r2SCAN predicts that Pb replacing Al in cubic ScAgCuAl (space group F-43m) (on 1 of 8 sublattice sites) has a lattice parameter a of 6.420 Å, an average nearest-neighbor distance at the 8-coordinate dopant site of 2.919 Å and a change in average atomic volume of 1.928 %.

PBEsol gives cubic VCrIrSi (space group F-43m) a lattice parameter a of 5.827 Å, a crystal density of 10.85 g/cc, a ⟨dNN⟩ of 2.523 Å and a minimum nearest-neighbour distance of 2.523 Å.

r2SCAN predicts that Au replacing Zn in trigonal YPdZn (space group P31m) (on 1 of 9 sublattice sites) has a lattice parameter a of 7.315 Å, a c lattice constant of 3.814 Å, an average nearest-neighbor distance at the 4-coordinate dopant site of 2.854 Å and a change in average atomic volume of 0.435 %.

r2SCAN gives pyrochlore mercury pyroantimonate a lattice parameter a of 10.40 Å.

r2SCAN gives Br substituting for S (site 1 of 2) in Ag2Ga2S3Te (space group C2) (1 in 12) a lattice parameter a of 12.57 Å, a b-axis length of 5.752 Å, a c lattice constant of 6.064 Å, an average nearest-neighbor distance at the 4-coordinate dopant site of 2.791 Å and a change in average atomic volume of 2.570 %.

r2SCAN predicts that a 2D form of Mo5Se8Te2 has a lattice parameter a of 3.366 Å, a b-axis length of 29.09 Å and a z_max − z_min of the atomic positions of 3.837 Å.

r2SCAN gives trigonal HfTa2Nb3C6 (space group P3m1) a lattice parameter a of 3.183 Å and a c lattice constant of 15.58 Å.

r2SCAN+rVV10 predicts that tetragonal Mg3Sn5O8 (space group P4mm) has a lattice parameter a of 5.459 Å, a c lattice constant of 8.893 Å, a crystal density of 4.978 g/cc, a ⟨dNN⟩ of 2.054 Å and a Mg–neighbour distance averaged over the 4 closest atoms of 1.978 Å.